Calculated properties

DFT-r2SCAN run on low-density a-InGaZnO4 model with ρ = 5.24 g·cm⁻³, O atom (bonded to 1 In, 1 Ga and 2 Zn; 3.76 Å from the defect) at interstitial H (charge +1; as a hydroxyl; nearest metals Ga at 2.5 Å, Ga at 2.6 Å, Zn at 2.6 Å, In at 2.7 Å and Ga at 2.9 Å) (remark: not checked against measurements; a learned potential made the glass; without the cell's charged background, about 0.2 eV higher per unit of positive charge; with the core hole its sign may differ) finished: initial-state O 1s binding-energy shift (relative to its element's mean in the defect-free film) = -0.16 eV, initial-state O 1s binding-energy shift (relative to the same atom without the defect) = 0.10 eV